DFT-r2SCAN predicts that As on the Si site (next to 2 Mo, 5 Si and 3 W) in ordered W₀.₅Mo₀.₅Si₂ in No. 11 (site fraction 1/16) (remark: doubtful: it includes the strain energy of another functional's geometry) has a substitution energy E_sub of 1.3 eV.
rev-vdW-DF2 predicts that Sr on the Ca site in ordered Ba₀.₅Ca₀.₅TiO₃ in No. 25 (site fraction 1/4) (remark: doubtful: it includes the strain energy of another functional's geometry) has a substitution energy E_sub of -0.4 eV.
PET-OMAD-S (machine-learned potential) gives Au on the Pd site in PdNiSi₂ in No. 11 (site fraction 1/8) a substitution energy E_sub of 1.3 eV.
DFT-PBE predicts that Pb on the Al site in MoAlB MAB phase (site fraction 1/10) (remark: doubtful: it includes the strain energy of another functional's geometry) has a substitution energy E_sub of 3.4 eV.
r²SCAN+rVV10 gives Br on the Te site (3-fold site) in GeBi₂Te₄ in No. 166 (site fraction 1/16) a substitution energy E_sub of -0.2 eV.
DFT-PBEsol gives Cd on the Li site in LiGaSe₂ in No. 115 (site fraction 1/8) (remark: doubtful) a substitution energy E_sub of 2.0 eV.
DFT-PBE gives Sb on the S site in InAlS₃ in No. 161 (site fraction 1/18) a substitution energy E_sub of 2.5 eV.
r²SCAN+D3(BJ)-ATM gives S on the N site (site 2 of 4) in ordered Mo₀.₅W₀.₅N in No. 156 (site fraction 1/16) a substitution energy E_sub of 2.1 eV.
DFT-PBE gives Fe on the Co site in CoPtSi₄ in No. 166 (site fraction 1/4) a substitution energy E_sub of 0.3 eV.
DFT-PBEsol predicts that Sn substituting for Al in GaAlAs2 in P3m1 (under -0.8% of biaxial strain in the (0001) plane, 1 in 9) has a substitution energy E_sub of 1.7 eV.
DFT-PBE gives Li on the Hg site in ordered Hg₀.₅Zn₀.₅CO₃ in No. 148 (site fraction 1/4) a substitution energy E_sub of -2.3 eV.
MACE-MPA-0 (machine-learned potential) predicts that Hg on the Al site in chalcopyrite AgAlSe₂ (site fraction 1/8) has a substitution energy E_sub of 1.9 eV.